DFT results

Formula	Space group	System	Method	Remark	Result
CaHgSTe	P4/mmm, #123	P = 1.5 GPa	DFT-PBE	-	cell volume per atom 26.6 A^3/atom
GeSi2N4	Pm, #6	+1% isotropic strain within the (100) plane	PET-OMat-S (machine-learned potential)	-	cell volume per atom 11.4 A^3/atom
SnWS3Se	P3m1, #156	-	rev-vdW-DF2	-	cell volume per atom 21.2 A^3/atom
Ge2SbGaTe5	P3m1, #156	ε_biax = +3% in the (0001) plane, all other strains zero	rev-vdW-DF2	-	mean nearest-neighbour distance 2.969 Å; distance from antimony to the closest atom in its first coordination shell 3.034 Å; longest Sb–neighbour distance in the first coordination sphere 3.225 Å
HfCa3CAs2	P-6m2, #187	-	DFT (LDA)	doubtful	near-Fermi-level density of states (DOS, window half-width ≈ 0.2 eV) 0.366 states/eV per atom
GeSi2O6	C222, #21	P = 6 GPa	DFT (LDA)	-	calculated smallest direct gap 5.492 eV
Cd6As3Bi	R-3m	-	DFT-PBEsol	-	formation enthalpy 0.14 eV/atom
cubic perovskite MnTlF3	-	-	DFT (r2SCAN)	-	cell volume per atom 15.1 A^3/atom
CdAgCa4Li2	R-3m, #166	-	PET-MAD-S 1.6 (machine-learned potential)	-	minimum optical phonon frequency ω_min at the Γ point (imaginary modes negative) 61.26 cm⁻¹
marcasite FeS2	Pnnm, #58	ε_[001] = -1.6%, uniaxial	DFT-PBE	-	strain-induced change in total energy 3.011 meV per atom; uniaxial stress σ (positive in tension) -4.415 GPa
Sn3HfO8	C2/m, #12	cell parameters taken from HfTi3O8	HSE03	-	calculated smallest direct gap 4.656 eV
TaZr2ScO8	I-4, #82	-	DFT-PBE	-	cell length a 5.091 Å; lattice constant c 10.52 Å; mass density 6.536 g/cc; mean nearest-neighbour distance 2.018 Å